First-principles data

Formula & Space group & Theory & avg. NN distance at the Ta site (6 neighbors) [angstrom] \\
\hline
monoclinic TaW$_{3}$S$_{2}$Se$_{6}$ & #6 & PBE+D3(BJ) & 2.530 \\
monoclinic TaNb$_{2}$ZrN$_{4}$ & #8 & GGA-PBE & 2.223 \\
monoclinic Ta$_{3}$HfO$_{8}$ & #12 & GGA-PBEsol & 2.041 \\
monoclinic TaHf$_{2}$S$_{3}$Te$_{3}$ & #8 & rev-vdW-DF2 & 2.657 \\
HfTaV$_{2}$S$_{8}$ & P2/m & DFT-LDA & 2.418 \\